Simulation summary

compound  symmetry  case  method  remark  result
Ca<sub>2</sub>Pt<sub>2</sub>Al  C2/c  -  r2SCAN  -  ρ<sub>calc</sub> 7.77 g/cm^3; E<sub>compound</sub> − E<sub>competing</sub> phases -55 meV/atom; cohesion energy 4.91 eV atom⁻¹; density of states at the Fermi level 0.33 per eV per atom
SrCaSn  Pnma  -  HSE06  -  calculated minimum direct band gap 0.68 eV; calculated band gap with SOC 0.64 eV
Ga<sub>2</sub>SiS  P-4m2  -  r2SCAN+rVV10  -  calculated VBM–CBM gap 0.60 eV
Nd<sub>2</sub>SiS<sub>5</sub>  P2<sub>1</sub>/c  -  HSE06  -  formation enthalpy -1.75 eV atom⁻¹
Fe<sub>4</sub>Ni  Fmmm  (115)-oriented surface  r2SCAN  -  work function φ 4.86 eV
Y<sub>2</sub>Rh<sub>3</sub>Sn<sub>5</sub>  Cmc2<sub>1</sub>  -  r2SCAN  -  incompressibility 110 GPa
K2(NO2)(NO3)  P-1  -  r2SCAN  -  formation enthalpy -1.01 eV atom⁻¹
LuZrN<sub>2</sub>  R-3m  V<sub>N</sub><sup>×</sup> center  r2SCAN  -  M<sub>tot</sub>(with vacancy) − M<sub>tot</sub>(pristine) 0.00 Bohr magnetons
orthorhombic perovskite CaCrO<sub>3</sub>  -  -  r2SCAN  -  formation enthalpy -2.68 eV atom⁻¹
Hf<sub>3</sub>BN<sub>2</sub>  Immm  -  r2SCAN  96% if the elements aren't told apart  area fraction of the dominant facet family in the Wulff shape 62.4 %
NaNbO<sub>2</sub>  P6<sub>3</sub>/mmc  (0001)-oriented surface  r2SCAN  -  surface formation energy 1.16 J m⁻²
Zr<sub>2</sub>NbB<sub>6</sub>  P6/mmm  -  r2SCAN  -  ρ<sub>calc</sub> 6.34 g/cm^3; E<sub>compound</sub> − E<sub>competing</sub> phases 2 meV/atom; cohesion energy 7.07 eV atom⁻¹; density of states at the Fermi level 0.20 per eV per atom
AgAl<sub>3</sub>As<sub>2</sub>Se<sub>2</sub>  P-4m2  -  HSE06's gap, shifted by Allen-Heine-Cardona theory (r2SCAN) and a learned potential's expansion (of a structure that only it relaxed)  -  band gap at room temperature using r2SCAN phonons 1.98 eV
TaWS4  Pmmn  -  r2SCAN+rVV10  -  mean atomic volume 18.7 A^3/atom
full-Heusler Ni<sub>2</sub>ZrGa  -  -  r2SCAN+rVV10  -  ρ<sub>calc</sub> 8.38 g/cm^3; E<sub>compound</sub> − E<sub>competing</sub> phases 62 meV/atom; cohesion energy 5.26 eV atom⁻¹; density of states at the Fermi level 0.80 per eV per atom
zinc-blende cadmium selenide  F-43m  Li<sub>i</sub> center  the study of a defect (r2SCAN, against HSE06's band edges)  -  defect formation energy (DFE) with E<sub>F</sub> at the center of the band gap, under defect-favoring growth conditions -0.38 eV; ΔE<sub>f</sub> of the interstitial (E<sub>F</sub> at mid-gap, μ of the pure element) -1.76 eV
Pb5Zr2Ti3O15  Amm2  -  HSE06  -  net magnetic moment μ 0.00 Bohr magnetons per atom
Na<sub>3</sub>Ca<sub>2</sub>BiO<sub>6</sub>  Fddd  -  HSE06  -  calculated minimum direct band gap 3.36 eV; calculated band gap with SOC 3.37 eV
LaGaTeO6  P-31c  neutral O vacancy, O-rich  r2SCAN  -  E<sub>f</sub> 3.16 eV
Ti15NbS32  R-3m  -  r2SCANh  -  formation enthalpy -1.50 eV atom⁻¹
baryte (barium sulfate)  -  -  r2SCAN+U, at the ground state's structure  -  estimated energy separation from the Ce³⁺ 5d state to the conduction band minimum 2.35 eV
double perovskite La<sub>2</sub>ZnPtO<sub>6</sub>  -  -  r2SCAN  -  incompressibility 165 GPa
Cu<sub>2</sub>HgGeTe<sub>2</sub>S<sub>2</sub>  Fmm2  -  the study of doping limits (r2SCAN, against HSE06's band edges)  -  n-type doping limit below the CBM 0.07 eV; p-type Fermi level limit above E<sub>v</sub> -0.11 eV; min(n-type doping limit below CBM, p-type doping limit above VBM) -0.11 eV
Gd2Zn  I4/mmm  (103) surface, slab: large  RPBE  -  RPBE ΔE<sub>ads</sub>(*Cl) -2.70 eV; adsorption energy of OH calculated with the RPBE functional -2.21 eV; difference in adsorption energy (Cl minus OH) calculated with the RPBE functional -0.487 eV
CsAuSnSe<sub>3</sub>  C2/m  -  HSEsol  -  net magnetic moment μ 0.00 Bohr magnetons per atom
La<sub>2</sub>FeGaO<sub>6</sub>  P2<sub>1</sub>/c  gap: HSE06, wavelength: 589, thickness: 500  r2SCAN+U with independent particles and HSE06's gap  -  variation of the optical absorption onset with polarisation 0.04 eV; α(589 nm) 0.00 per μm; theoretical maximum solar cell efficiency for a film 500 nm thick 0.2 %; ε<sub>∞</sub> (IPA) 4.58; Abbe coefficient 26.9
Ti<sub>3</sub>Re<sub>2</sub>OsSi<sub>3</sub>  Amm2  -  r2SCAN  -  incompressibility 237 GPa
BaLa2MgO5  Immm  -  r2SCAN+rVV10  -  shear modulus μ 58 GPa; elastic modulus (E) 149 GPa
La<sub>4</sub>IrTe<sub>3</sub>  Cmmm  -  r2SCAN+rVV10  -  ρ<sub>calc</sub> 7.18 g/cm^3; E<sub>compound</sub> − E<sub>competing</sub> phases 33 meV/atom; cohesion energy 5.56 eV atom⁻¹; density of states at the Fermi level 0.76 per eV per atom
Nb2O5  Cmcm  (041) surface  r2SCAN  -  surface formation energy 0.51 J m⁻²
distrontium cuprate  Immm  -  r2SCAN+U  -  ρ<sub>calc</sub> 5.47 g/cm^3; E<sub>compound</sub> − E<sub>competing</sub> phases -30 meV/atom
BaCu<sub>2</sub>In<sub>5</sub>  Immm  (103)-oriented surface  r2SCAN  -  work function φ 3.79 eV